First-principles data

Calculations on Co5Ca2Ge4 in #12 with GGA-PBEsol yield a volume of 15.7 Å³/atom.

With HSE06, we obtain for a (11-20) slab of CoRuNb (thickness: approx. 8 Å) a calculated band gap of 0.00 eV.

With r²SCAN+SOC, we obtain for Zn2AgLa in #62 (remark: doubtful: it includes the strain energy of another functional's geometry) a formation energy of -0.33 eV/atom.

With GGA-PBEsol, we obtain for MoTa2HfC4 in #119 a density of states within about 0.4 eV of the Fermi level of 0.371 states/eV per atom, a shear modulus (Hill average) of 212.2 GPa, a Young's modulus (Hill average) of 521.6 GPa, an elastic constant C11 of 701.9 GPa, an elastic constant C12 of 131.7 GPa and an elastic constant C13 of 126.4 GPa.

Calculations on Ru substituting for Co in TaCoAl5 in P4/mmm (1 in 4) with r²SCAN yield a substitution energy of -0.57 eV.

Calculations on Pt6Fe2V in #69 with GGA-PBEsol (remark: doubtful) yield a density of states within about 0.4 eV of the Fermi level of 0.738 states/eV per atom, a spin polarisation near the Fermi level of -26.50 % and a largest spin moment on one atom of 2.777 μB.

Calculations on a (100) slab of Pb2Pd (thickness: approx. 14 Å) with TM (remark: doubtful) yield a density of states within about 0.2 eV of the Fermi level of 0.542 states/eV per atom.

With PBEsol+DMFT, we obtain for IrPt4Ni7 in P-3m1 a largest lasting moment of a d shell in the paramagnet of 0.474 μB and a largest instantaneous moment of a d shell of 1.061 μB.